[DFT-PBEsol] Ti2AlSi2 in Immm: θ_D from elastic constants = 631.8 K
[DFT-PBEsol] orthorhombic Pt3Ni2CuAl6 in Cmmm, orthorhombic, biaxially strained by -2.25% in the (001) plane: average volume per atom = 13.2 Å3/atom
[PET-OMat-S (machine-learned potential)] MgNi5Al2 in I4/mmm: ΔH_f = -0.39 eV atom⁻¹
[DFT-PBEsol] Sr4Zn in I4/mmm (remark: without LO-TO splitting): highest Γ-point phonon frequency = 113 1/cm
[DFT-PBEsol] tetragonal Zr4TaC4 in I4/m, tetragonal: frequency of the lowest Γ-point optical mode (negative values denote imaginary frequencies) = 140.5 1/cm
[PET-OMat-S (machine-learned potential)] SrV2Al9 in P6/mmm: ΔH_f = -0.12 eV atom⁻¹
[EAM (force field)] orthorhombic Ag3Au5Al6 in Amm2, orthorhombic, external pressure of 2.5 GPa: average volume per atom = 17.0 Å3/atom
[DFT (LDA)] naphthalene (C10H8), external pressure of 0.5 GPa (remark: doubtful): hole effective mass m_h* harmonically averaged over directions = 2.559 m₀